Simulation summary

According to r2SCAN shifted to the HSE06 gap, MgSbAsO6 (P-31c) has an onset of direct absorption at 1 per μm of 4.83 eV, a theoretical onset above band gap of 0.18 eV, an onset of direct absorption at 10 per μm of 6.03 eV, a direct absorption at 589 nm of 0.00 per μm and an efficiency of an ideal solar cell 0.5 μm thick by direct absorption of 0.0 %.
At the r2SCAN+rVV10 shifted to the HSE06 gap level, C12H12CoN2O6V2 (P-1) shows an onset of direct absorption at 1 per μm of 3.16 eV, a theoretical onset above band gap of 0.00 eV, an onset of direct absorption at 10 per μm of 3.36 eV, a direct absorption at 589 nm of 0.00 per μm and an efficiency of an ideal solar cell 0.5 μm thick by direct absorption of 3.0 %.
At the r2SCAN+rVV10 shifted to the HSE06 gap level, RbKBeI4 (P21/m) shows an onset of direct absorption at 1 per μm of 5.13 eV, a theoretical onset above band gap of 0.18 eV, an onset of direct absorption at 10 per μm of 5.67 eV, a direct absorption at 589 nm of 0.00 per μm and an efficiency of an ideal solar cell 0.5 μm thick by direct absorption of 0.0 %.
At the r2SCAN+rVV10 shifted to the HSE06 gap level, C14H15AlBCl4NO2 (P-1) shows an onset of direct absorption at 1 per μm of 4.08 eV, a theoretical onset above band gap of 0.07 eV, an onset of direct absorption at 10 per μm of 4.24 eV, a direct absorption at 589 nm of 0.00 per μm and an efficiency of an ideal solar cell 0.5 μm thick by direct absorption of 0.0 %.
According to r2SCAN+rVV10 shifted to the HSE06 gap, TeS7Br2 (Pnma) has an onset of direct absorption at 1 per μm of 2.94 eV, a theoretical onset above band gap of 0.01 eV, an onset of direct absorption at 10 per μm of 3.16 eV, a direct absorption at 589 nm of 0.00 per μm and an efficiency of an ideal solar cell 0.5 μm thick by direct absorption of 5.2 %.
According to r2SCAN shifted to the HSE06 gap, Gd2MgO2Se2 (P42/nmc) has an onset of direct absorption at 1 per μm of 3.75 eV, a theoretical onset above band gap of 0.40 eV, an onset of direct absorption at 10 per μm of 4.39 eV, a direct absorption at 589 nm of 0.00 per μm and an efficiency of an ideal solar cell 0.5 μm thick by direct absorption of 0.6 %.
According to r2SCAN shifted to the HSE06 gap, Li4PdGeO6 (C2) has an onset of direct absorption at 1 per μm of 3.98 eV, a theoretical onset above band gap of 0.27 eV, an onset of direct absorption at 10 per μm of 4.06 eV, a direct absorption at 589 nm of 0.00 per μm and an efficiency of an ideal solar cell 0.5 μm thick by direct absorption of 0.0 %.
At the r2SCAN shifted to the HSE06 gap level, Cs3U2O6(PO4) (C2/c) shows an onset of direct absorption at 1 per μm of 4.58 eV, a theoretical onset above band gap of 0.29 eV, an onset of direct absorption at 10 per μm of 4.79 eV, a direct absorption at 589 nm of 0.00 per μm and an efficiency of an ideal solar cell 0.5 μm thick by direct absorption of 0.0 %.
At the r2SCAN shifted to the HSE06 gap level, CuInO(PO4) (Pnma) shows an onset of direct absorption at 1 per μm of 4.21 eV, a theoretical onset above band gap of 0.10 eV, an onset of direct absorption at 10 per μm of 4.22 eV, a direct absorption at 589 nm of 0.00 per μm and an efficiency of an ideal solar cell 0.5 μm thick by direct absorption of 0.0 %.
At the r2SCAN+rVV10 shifted to the HSE06 gap level, cesium neodymium terbium sulfide (Cs2NdTbS4) (P-3m1) (remark: 4f levels left out) shows an onset of direct absorption at 1 per μm of 3.51 eV, a theoretical onset above band gap of 0.48 eV, an onset of direct absorption at 10 per μm of 3.65 eV, a direct absorption at 589 nm of 0.00 per μm and an efficiency of an ideal solar cell 0.5 μm thick by direct absorption of 1.0 %.
According to r2SCAN+rVV10 shifted to the HSE06 gap, rubidium calcium scandium chloride (RbCaScCl6) (P-31c) has an onset of direct absorption at 1 per μm of 5.92 eV, a theoretical onset above band gap of 0.01 eV, an onset of direct absorption at 10 per μm of 5.94 eV, a direct absorption at 589 nm of 0.00 per μm and an efficiency of an ideal solar cell 0.5 μm thick by direct absorption of 0.0 %.
According to r2SCAN+U+rVV10 shifted to the HSE06 gap, calcium manganese iodide (CaMn2I6) (P-31m) has an onset of direct absorption at 1 per μm of 4.14 eV, a theoretical onset above band gap of 0.37 eV, an onset of direct absorption at 10 per μm of 4.55 eV, a direct absorption at 589 nm of 0.00 per μm and an efficiency of an ideal solar cell 0.5 μm thick by direct absorption of 0.0 %.
At the r2SCAN+rVV10 shifted to the HSE06 gap level, C8H6Br2HgN4 (P21/c) shows an onset of direct absorption at 1 per μm of 3.36 eV, a theoretical onset above band gap of 0.22 eV, an onset of direct absorption at 10 per μm of 4.29 eV, a direct absorption at 589 nm of 0.00 per μm and an efficiency of an ideal solar cell 0.5 μm thick by direct absorption of 1.9 %.
At the r2SCAN shifted to the HSE06 gap level, rubidium lithium lead oxide (Rb2Li14Pb3O14) (Immm) shows an onset of direct absorption at 1 per μm of 3.69 eV, a theoretical onset above band gap of 0.27 eV, an onset of direct absorption at 10 per μm of 4.14 eV, a direct absorption at 589 nm of 0.00 per μm and an efficiency of an ideal solar cell 0.5 μm thick by direct absorption of 0.5 %.
At the r2SCAN shifted to the HSE06 gap level, barium silver zirconium fluoride (BaAg2ZrF8) (P2/m) shows an onset of direct absorption at 1 per μm of 5.44 eV, a theoretical onset above band gap of 1.02 eV, an onset of direct absorption at 10 per μm of 6.35 eV, a direct absorption at 589 nm of 0.00 per μm and an efficiency of an ideal solar cell 0.5 μm thick by direct absorption of 0.0 %.
According to r2SCAN+rVV10 shifted to the HSE06 gap, Sr6Br5Cl7 (Amm2) has an onset of direct absorption at 1 per μm of 6.35 eV, a theoretical onset above band gap of 0.23 eV, an onset of direct absorption at 10 per μm of 7.04 eV, a direct absorption at 589 nm of 0.00 per μm and an efficiency of an ideal solar cell 0.5 μm thick by direct absorption of 0.0 %.
At the r2SCAN+U shifted to the HSE06 gap level, zinc vanadium oxide (ZnV3O7) (Pnma) shows an onset of direct absorption at 1 per μm of 3.41 eV, a theoretical onset above band gap of 0.05 eV, an onset of direct absorption at 10 per μm of 3.98 eV, a direct absorption at 589 nm of 0.00 per μm and an efficiency of an ideal solar cell 0.5 μm thick by direct absorption of 1.7 %.
At the r2SCAN shifted to the HSE06 gap level, Sc2O(TeO3)2 (C2/c) shows an onset of direct absorption at 1 per μm of 4.97 eV, a theoretical onset above band gap of 0.06 eV, an onset of direct absorption at 10 per μm of 5.05 eV, a direct absorption at 589 nm of 0.00 per μm and an efficiency of an ideal solar cell 0.5 μm thick by direct absorption of 0.0 %.
According to r2SCAN shifted to the HSE06 gap, Tl3(HSeO4)(SeO4) (Cm) has an onset of direct absorption at 1 per μm of 4.95 eV, a theoretical onset above band gap of 0.07 eV, an onset of direct absorption at 10 per μm of 5.19 eV, a direct absorption at 589 nm of 0.00 per μm and an efficiency of an ideal solar cell 0.5 μm thick by direct absorption of 0.0 %.
According to r2SCAN+rVV10 shifted to the HSE06 gap, HI3O8 (P21/c) has an onset of direct absorption at 1 per μm of 3.80 eV, a theoretical onset above band gap of 0.07 eV, an onset of direct absorption at 10 per μm of 4.44 eV, a direct absorption at 589 nm of 0.00 per μm and an efficiency of an ideal solar cell 0.5 μm thick by direct absorption of 0.3 %.
According to r2SCAN shifted to the HSE06 gap, potassium lithium chromium oxide (KLiCrO4) (Pna21) has an onset of direct absorption at 1 per μm of 4.34 eV, a theoretical onset above band gap of 0.05 eV, an onset of direct absorption at 10 per μm of 4.54 eV, a direct absorption at 589 nm of 0.00 per μm and an efficiency of an ideal solar cell 0.5 μm thick by direct absorption of 0.0 %.
According to r2SCAN+U shifted to the HSE06 gap, strontium manganese tantalum oxide (SrMnTaO5) (C2/c) has an onset of direct absorption at 1 per μm of 2.96 eV, a theoretical onset above band gap of 0.07 eV, an onset of direct absorption at 10 per μm of 3.18 eV, a direct absorption at 589 nm of 0.00 per μm and an efficiency of an ideal solar cell 0.5 μm thick by direct absorption of 4.8 %.
According to r2SCAN shifted to the HSE06 gap, barium platinum titanium oxide (Ba6PtTi5O18) (P3m1) has an onset of direct absorption at 1 per μm of 3.75 eV, a theoretical onset above band gap of 0.21 eV, an onset of direct absorption at 10 per μm of 4.32 eV, a direct absorption at 589 nm of 0.00 per μm and an efficiency of an ideal solar cell 0.5 μm thick by direct absorption of 0.4 %.
According to r2SCAN+rVV10 shifted to the HSE06 gap, Rb4GaBr5 (I4) has an onset of direct absorption at 1 per μm of 4.40 eV, a theoretical onset above band gap of 0.02 eV, an onset of direct absorption at 10 per μm of 4.40 eV, a direct absorption at 589 nm of 0.00 per μm and an efficiency of an ideal solar cell 0.5 μm thick by direct absorption of 0.0 %.